Simulation summary

Calculations on 4Hb-tantalum(IV) sulfide with r2SCAN+D3(BJ) yield an average DOS within approximately ±0.4 eV of the Fermi level of 0.505 states/eV per atom.

With r2SCAN+rVV10, we obtain for Zn4Au4InMgBa2 in #12 an average DOS within approximately ±0.4 eV of the Fermi level of 0.406 states/eV per atom.

With DFT-r2SCAN, we obtain for In2Zn2SrBa in #8 an average DOS within approximately ±0.4 eV of the Fermi level of 0.547 states/eV per atom, a maximum zone-centre phonon frequency ω_max of the modelled cell of 146.3 cm^-1 and an energy relative to the composition-weighted average of BaZnIn and SrZnIn in their C2/m forms of 7.948 meV/atom.

Calculations on PdMnSr4O6 in #12 with optB86b-vdW yield an average DOS within approximately ±0.4 eV of the Fermi level of 0.161 states/eV per atom, a DOS spin polarization near E_F of -21.50 % and a largest local spin magnetic moment μ_spin of 3.137 Bohr magnetons.

Calculations on TaAu in P4/nmm (4 + 4 superlattice) with WC yield an average DOS within approximately ±0.4 eV of the Fermi level of 0.599 states/eV per atom.

Calculations on Sr2N2H in #15 with rVV10 yield an average DOS within approximately ±0.4 eV of the Fermi level of 0.420 states/eV per atom.

With DFT-PBEsol, we obtain for Ru2B in #58 an average DOS within approximately ±0.4 eV of the Fermi level of 0.884 states/eV per atom and a maximum zone-centre phonon frequency ω_max of the modelled cell of 683.2 cm^-1.

With PBEsol+SOC, we obtain for Cu3CoPr2B4 in #21 an average DOS within approximately ±0.4 eV of the Fermi level of 1.592 states/eV per atom, a largest local spin magnetic moment μ_spin of 1.734 Bohr magnetons and a largest magnitude of the atomic orbital moment μ_L of 1.423 Bohr magnetons.

Calculations on Al4Rh2Ru4NbTi in #12 with DFT-HSE06 yield an average DOS within approximately ±0.4 eV of the Fermi level of 0.201 states/eV per atom, a G_H of 126.9 GPa, an aggregate Young's modulus Y (VRH) of 322.6 GPa, a maximum zone-centre phonon frequency ω_max of the modelled cell of 352.1 cm^-1, a Voigt-Reuss-Hill Poisson ratio ν_VRH of 0.271 and a longitudinal acoustic velocity (polycrystalline average) of 6.835 km s⁻¹.

With r2SCAN+SOC, we obtain for ordered Ta2Mo0.5W0.5 in #65 an average DOS within approximately ±0.4 eV of the Fermi level of 0.928 states/eV per atom and an energy relative to the composition-weighted average of Ta5W and Mo5W in their Cmmm forms of -33.11 meV/atom.

Calculations on L10 PdCu in P4/mmm with DFT (LDA) (remark: doubtful) yield an average DOS within approximately ±0.4 eV of the Fermi level of 1.061 states/eV per atom.

Calculations on Al2Ta in #123 with WC yield an average DOS within approximately ±0.4 eV of the Fermi level of 0.631 states/eV per atom and a maximum zone-centre phonon frequency ω_max of the modelled cell of 351.4 cm^-1.

With HSE12s, we obtain for Zr3C2P in #194 an average DOS within approximately ±0.4 eV of the Fermi level of 0.207 states/eV per atom.

With DFT-PBEsol, we obtain for Zn10PdCo in #12 an average DOS within approximately ±0.4 eV of the Fermi level of 0.340 states/eV per atom.

Calculations on Ti2VBi in P4/mmm with DFT-r2SCAN yield an average DOS within approximately ±0.4 eV of the Fermi level of 0.880 states/eV per atom.

Calculations on Bi3In4Se in #121 with r2SCAN+SOC yield an average DOS within approximately ±0.4 eV of the Fermi level of 0.286 states/eV per atom.